Calculations on the cubic Ca1 Sn1 Sr1(110) surface (F-43m, #216) (16.3 Å slab) with TASK yield an electron affinity of 2.0 eV.

With PBEsol, we obtain for the (010) surface of Cs2PdTe2 (Immm) (16.4 Å film) an electron affinity of 3.4 eV.

With r2SCAN+rVV10, we obtain for the monoclinic Al1 Ga1 S2 Se1(010) surface (Cm, #8) (5.6 Å slab) (remark: doubtful: the cells may differ in a second way, such as a distortion that only some of them made, so their differences needn't come from the stated change) an electron affinity of 4.0 eV.

Calculations on the (010) surface of double perovskite Ca2FeOsO6 (P21/c) (5.5 Å film) with r2SCAN+rVV10 (remark: doubtful: the run may have ended in a false, metastable or unconverged electronic or spin state) yield an electron affinity of 4.4 eV.

With PBEsol, we obtain for the (001) surface of RbNaCdO2 (C2/c) (9.6 Å film) an electron affinity of 2.2 eV.

Calculations on the monoclinic La1 Ni1 S3 Sc1(010) surface (P21/m, #11) (7.5 Å slab) with PBEsol yield an electron affinity of 3.8 eV.

With optB86b-vdW, we obtain for the (010) surface of Pb3S2Se (C2/c) (12.7 Å film) an electron affinity of 3.7 eV.

With AM05, we obtain for the rhombohedral Ni1 O3 Pt1(11-20) surface (R-3, #148) (10.3 Å slab) (remark: not the ground state) an electron affinity of 5.9 eV.

With HSE06+D3, we obtain for a 2D sheet of orthorhombic vanadium oxydifluoride (Imm2, #44) (layer count 3) an electron affinity of 5.4 eV.

With N12, we obtain for the orthorhombic Cu3 In1 O2(110) surface (Cmce, #64) (6.9 Å slab) an electron affinity of 3.9 eV.

With PBEsol, we obtain for the (010) surface of CdHgZn2Te4 (Cm) (4.4 Å film) an electron affinity of 3.3 eV.

With PBEsol, we obtain for the (11-20) surface of HgZn3S3Se (R3m) (7.8 Å film) an electron affinity of 4.2 eV.

With HSE06, we obtain for the rhombohedral ordered In0.4Al0.6P(11-20) surface (R3m, #160) (4.0 Å slab) an electron affinity of 3.5 eV.

With r2SCAN+rVV10, we obtain for the thortveitite-type manganese pyroarsenate(110) surface (5.2 Å slab) (remark: not the ground state) an electron affinity of 4.3 eV.

With HSE06, we obtain for the monoclinic O4 Sn1 Zr1(110) surface (C2/c, #15) (9.2 Å slab) an electron affinity of 2.6 eV.

Calculations on the (010) surface of Na2CN2 (C2/m) (9.9 Å film) with LDA yield an electron affinity of 2.0 eV.